Calculated properties

We ran MACE-MPA-0 (machine-learned potential) on trigonal NiAgPd2Al2 [P3m1, No. 156] and found that its lowest zone-centre optic mode frequency (negative when imaginary) is 97.04 cm-1.
We ran DFT (PBEsol) on rock-salt WC (remark: doubtful) and found that its mean magnitude of the group velocity on the Fermi surface is 7.439 10⁵ m/s.
When trigonal Co2AlGa2 [P-3m1, No. 164] is calculated with DFT (r2SCAN), the B0 is 155 GPa.
When monoclinic SnSi4O9 [C2, No. 5] (at 1.5 GPa) is calculated with DFT (PBEsol), the computed bandgap is 3.35 eV.